CoNi3Si4 [Pm], +3% uniaxial strain along [010] / DFT-PBE (remark: doubtful) / elastic strain energy: 0.953 meV/atom / uniaxial tensile stress (negative in compression): 1.370 GPa
wurtzite CdTe [P63mc], -1% uniaxial strain along [0001] / bond-order (force field) / elastic strain energy: 0.547 meV/atom / uniaxial tensile stress (negative in compression): -0.511 GPa
GeSb2S4 [R3m], (0001)-plane biaxial strain: +0.75% / rev-vdW-DF2 / elastic strain energy: 0.683 meV/atom / mean in-plane stress σ∥ (positive = tensile): 0.701 GPa
HfTa2Nb2N5 [I4mm], +0.8% biaxial strain in the (001) plane / MACE-MPA-0 (machine-learned potential) / elastic strain energy: 2.493 meV/atom / mean in-plane stress σ∥ (positive = tensile): 4.393 GPa
Ga4Te3Se [P3m1], (0001)-plane biaxial strain: +2.25% / PBE+D3(BJ) / elastic strain energy: 7.138 meV/atom / mean in-plane stress σ∥ (positive = tensile): 1.805 GPa
cassiterite (SnO2), uniaxial strain ε = -1.5% along [100] / DFT-PBEsol / elastic strain energy: 1.013 meV/atom / uniaxial tensile stress (negative in compression): -1.569 GPa
InGaZnO4 [R3m], (0001)-plane biaxial strain: +0.8% / PET-OMAD-S (machine-learned potential) / elastic strain energy: 1.220 meV/atom / mean in-plane stress σ∥ (positive = tensile): 2.051 GPa
PtNi3Si4 [Pmc21], uniaxial strain ε = -1% along [100] / SevenNet-l3i5 (machine-learned potential) / elastic strain energy: 0.315 meV/atom / uniaxial tensile stress (negative in compression): -0.773 GPa
Ga3AlN4 [Pm], applied [010]–[001] shear of +4.5% / GFN1-xTB (tight binding) / elastic strain energy: 4.402 meV/atom / shear stress τ: 2.445 GPa
SnGeTe2 [P4/mmm], under biaxial strain of +2% in the (100) plane, other dimensions fixed / DFT-PBEsol / elastic strain energy: 8.141 meV/atom / mean in-plane stress σ∥ (positive = tensile): 2.262 GPa
CdMn2ZnTe4 [Cm], +2% biaxial strain in the (001) plane, other dimensions held / MACE-MPA-0 (machine-learned potential) / elastic strain energy: 6.912 meV/atom / mean in-plane stress σ∥ (positive = tensile): 1.635 GPa
V6O13 [C2/m], (001)-plane biaxial strain: -1.5% / CHGNet 0.3.0 (machine-learned potential) / elastic strain energy: 4.537 meV/atom / mean in-plane stress σ∥ (positive = tensile): -4.025 GPa
In4PAs3 [R3m], uniaxial strain ε = -1.2% along [11-20] / GFN1-xTB (tight binding) / elastic strain energy: 0.586 meV/atom / uniaxial tensile stress (negative in compression): -0.569 GPa
InGa2Al2Sb5 [Imm2], -2% biaxial strain in the (100) plane / DFT-PBEsol / elastic strain energy: 8.041 meV/atom / mean in-plane stress σ∥ (positive = tensile): -2.130 GPa
beta-Nb2N, under biaxial strain of +2.4% in the (0001) plane, other dimensions fixed / PET-OMAD-S (machine-learned potential) / elastic strain energy: 22.61 meV/atom / mean in-plane stress σ∥ (positive = tensile): 10.86 GPa
Sn2Sb2Te5 [R3m], (0001)-plane biaxial strain: +1% / rev-vdW-DF2 / elastic strain energy: 1.251 meV/atom / mean in-plane stress σ∥ (positive = tensile): 0.593 GPa
SnGeSi2O8 [Imm2], +1.2% biaxial strain in the (100) plane / SevenNet-l3i5 (machine-learned potential) / elastic strain energy: 4.864 meV/atom / mean in-plane stress σ∥ (positive = tensile): 6.651 GPa
SnSi3 [P-3m1], (10-10)-plane biaxial strain: -0.5% / GFN1-xTB (tight binding) / elastic strain energy: 0.494 meV/atom / mean in-plane stress σ∥ (positive = tensile): -0.676 GPa
HfZrO4 [Pc], +1% uniaxial strain along [100], other dimensions held / DFT-r2SCAN / elastic strain energy: 1.227 meV/atom / uniaxial tensile stress (negative in compression): 3.367 GPa
SnSi7 [P-43m], (001)-plane biaxial strain: +1% / GFN1-xTB (tight binding) / elastic strain energy: 1.679 meV/atom / mean in-plane stress σ∥ (positive = tensile): 1.163 GPa
InGa2AlO6 [R3], -1% uniaxial strain along [0001] / DFT-PBE / elastic strain energy: 1.058 meV/atom / uniaxial tensile stress (negative in compression): -2.627 GPa
Zr2GeSiO8 [I-4], (110)-plane biaxial strain: -1.5% / DFT-PBEsol / elastic strain energy: 5.110 meV/atom / mean in-plane stress σ∥ (positive = tensile): -5.338 GPa
Ag6InSn [P4/mmm], +1% biaxial strain in the (100) plane / DFT-PBE / elastic strain energy: 0.447 meV/atom / mean in-plane stress σ∥ (positive = tensile): 0.341 GPa
W2SeTe3 [P3m1], -0.8% biaxial strain in the (0001) plane / rev-vdW-DF2 / elastic strain energy: 1.939 meV/atom / mean in-plane stress σ∥ (positive = tensile): -1.381 GPa
WMo3S8 [P-6m2], under biaxial strain of -2.4% in the (0001) plane, other dimensions fixed / rVV10 / elastic strain energy: 18.70 meV/atom / mean in-plane stress σ∥ (positive = tensile): -7.063 GPa
Sn6S [P-31c], +1% biaxial strain in the (0001) plane / rev-vdW-DF2 (remark: doubtful) / elastic strain energy: 1.279 meV/atom
TiSiC2 [P3m1], (0001)-plane biaxial strain: +1% / DFT-PBE / elastic strain energy: 2.161 meV/atom / mean in-plane stress σ∥ (positive = tensile): 2.969 GPa
BiSbSeTe2 [C2/m], (100)-plane biaxial strain: +0.8% / PET-OMAD-S+D3(BJ) (machine-learned potential) / elastic strain energy: 0.536 meV/atom / mean in-plane stress σ∥ (positive = tensile): 0.375 GPa
CsRbCd2F6 [Fm-3m], uniaxial strain ε = -1% along [111] / PW91 / elastic strain energy: 0.339 meV/atom / uniaxial tensile stress (negative in compression): -0.583 GPa
tetradymite-type Sb2SeTe2 [R-3m], +1.5% uniaxial strain along [11-20] / PBE+D3(BJ) / elastic strain energy: 1.171 meV/atom / uniaxial tensile stress (negative in compression): 0.849 GPa
Sn3SiGe2 [Imm2], +2% biaxial strain in the (001) plane / DFT-r2SCAN / elastic strain energy: 6.489 meV/atom / mean in-plane stress σ∥ (positive = tensile): 1.802 GPa
WTi3O8 [C222], (010)-plane biaxial strain: +1.5% / SevenNet-l3i5 (machine-learned potential) / elastic strain energy: 3.960 meV/atom / mean in-plane stress σ∥ (positive = tensile): 3.479 GPa